DFT results

Within r2SCAN+rVV10 with HSE06 band edges, MgGeN₂ (010) with a CoPt (001) overlayer (remark: this method failed a lab check: a barrier's change between two metals on one substrate) is found to have an electron barrier of 1.75 eV and a hole barrier of 2.41 eV. Within r2SCAN+rVV10 with HSE06 band edges, La₂O₂Se (0001) with a Zr₅Si₃ (0001) overlayer (remark: this method failed a lab check: a barrier's change between two metals on one substrate) is found to have an electron barrier of 1.02 eV and a hole barrier of 2.24 eV. Within r2SCAN+rVV10 with HSE06 band edges, Cu₂ZnGeS₄ (110) with a TiTc (110) overlayer (remark: this method failed a lab check: a barrier's change between two metals on one substrate) is found to have an electron barrier of 0.954 eV and a hole barrier of 0.707 eV. Within r2SCAN+rVV10 with HSE06 band edges, Al₄CO₄ (110) with an Al (111) overlayer (remark: this method failed a lab check: a barrier's change between two metals on one substrate) is found to have an electron barrier of 1.74 eV and a hole barrier of 3.47 eV. the 1L-MoTe₂/Hf (10-10) interface was studied in r2SCAN+rVV10 with HSE06 band edges (remark: this method failed a lab check: a barrier's change between two contacts, against spectra), where its electron barrier equals 0.747 eV and its hole barrier equals 0.629 eV. Within r2SCAN+rVV10 with HSE06 band edges, Pd₃P₂S₈ (0001) with an Ag (111) overlayer (remark: this method failed a lab check: a barrier's change between two metals on one substrate) is found to have an electron barrier of 0.401 eV and a hole barrier of 2.12 eV. Within r2SCAN+rVV10 with HSE06 band edges, the Cu (001)–brookite-structured TiO₂ (110) interface is found to have an electron barrier of 0.381 eV. Within r2SCAN+rVV10 with HSE06 band edges, MgF₂ (110) with a Na (110) overlayer (remark: this method failed a lab check: a barrier's change between two metals on one substrate) is found to have an electron barrier of 1.50 eV and a hole barrier of 8.13 eV. Within r2SCAN+rVV10 with HSE06 band edges, cubic C (100) with a Nb (110) overlayer, fit 3 (remark: this method failed a lab check: a barrier's change between two metals on one substrate) is found to have an electron barrier of 4.10 eV and a hole barrier of 1.21 eV. BaZnOS (010) with a TaO₂ (100) overlayer was studied in r2SCAN+rVV10 with HSE06 band edges (remark: this method failed a lab check: a barrier's change between two metals on one substrate), where its electron barrier equals 0.787 eV and its hole barrier equals 2.59 eV. monolayer MoSe2 on Zr(0001) was studied in r2SCAN+rVV10 with HSE06 band edges (remark: the sheet didn't stay whole; this method failed a lab check: a barrier's change between two contacts, against spectra), where its electron barrier equals 0.684 eV and its hole barrier equals 1.12 eV. Within r2SCAN with HSE06 band edges, a Cr/SiGe (001) Schottky contact is found to have an electron barrier of 0.641 eV and a hole barrier of 0.393 eV.